DFT results

* O-vacancy defect with NH added, near the a-SiO<sub>2</sub>/a-InGaZnO<sub>4</sub> heterointerface, a-InGaZnO<sub>4</sub> side of interface 2, d = 0.7 Å: DFT-r2SCAN (remark: one site in one model; the passivant doesn't stay bonded at the defect; not checked against measurements) E<sub>B</sub> vs. free NH radical, positive if bound, constant charge +1 5.32 eV